Computed values

Within r2SCAN, an O atom (bonded to 1 In and 2 Ga; 2.83 Å from the defect) at an O vacancy (charge +2; the missing O was bonded to 2 In and 1 Ga; nearest metals Ga at 1.8 Å, In at 2.0 Å, In at 2.5 Å, In at 3.4 Å and Zn at 3.5 Å) in amorphous phase of In-Ga-Zn-O with 3:1:1 cation stoichiometry (remark: not checked against measurements; a learned potential made the glass; includes a lasting rearrangement of the glass; without the cell's charged background, about 0.2 eV higher per unit of positive charge; with the core hole its sign may differ) is found to have an initial-state O 1s core-level shift (CLS) from the mean O binding energy in the defect-free film of 0.13 eV and an initial-state chemical shift of the O 1s XPS binding energy from the same atom's defect-free value of 0.47 eV. The reaction Si-O + HCl → Si-Cl + H-O of one molecule with one Si-O bond in amorphous SiOCN (hydrogen content 11 at.%, cell composition Si40O40N18C10H14) (at one 1.63 Å bond selected for low transition-state and product energies, attacked Si coordinated by 4 O, leaving O by 2 Si, Si–O–Si angle 144°) was studied in PBE0-D3(BJ) on r2SCAN+rVV10 geometries (remark: the same calculation in r2SCAN+rVV10 missed its lab check on reaction energies; the glass is a bond-switching model), where its reaction energy relative to the gas-phase molecule and the pristine glass (negative = exothermic) equals -0.35 eV.